DFT results

Calculations on the reaction Ru(CO)4* → Ru(CO)3* + CO* on Ru/Si-terminated CsCl-type RuSi(110) precovered with 3.1 N(CH3)2 per nm² (surface cell area 0.97 nm²) with rev-vdW-DF2 (remark: the surface itself rearranges) yield a r(Ru···C) of the scissile bond in the transition structure of 3.48 angstrom, a magnitude of the TS imaginary frequency with the slab atoms held fixed of 28 cm-1, a net adsorbate charge at the transition state from Bader analysis of -0.74 e and a ZPE difference between transition state and initial state of 0.02 eV.
With rev-vdW-DF2, we obtain for the reaction Ru(Me-amd)2(CO)2* → Ru(Me-amd)2(CO)* + CO* on Ru(10-15) precovered with 11.8 H per nm² (1.69 nm² cell, Me-amd: N,N'-dimethylacetamidinate) (remark: DFT didn't follow the whole path) a r(Ru···C) of the scissile bond in the transition structure of 3.09 angstrom, a magnitude of the TS imaginary frequency with the slab atoms held fixed of 77 cm-1, a net adsorbate charge at the transition state from Bader analysis of -0.96 e and a ZPE difference between transition state and initial state of -0.02 eV.
Calculations on the reaction Ru(CO)4* → Ru(CO)3* + CO* on Al-terminated RuAl(100) precovered with 1.9 CH3CH(CH2)CH3 per nm² (1.07 nm² cell) with rev-vdW-DF2 yield a r(Ru···C) of the scissile bond in the transition structure of 2.64 angstrom, a magnitude of the TS imaginary frequency with the slab atoms held fixed of 37 cm-1, a net adsorbate charge at the transition state from Bader analysis of -2.53 e and a ZPE difference between transition state and initial state of -0.02 eV.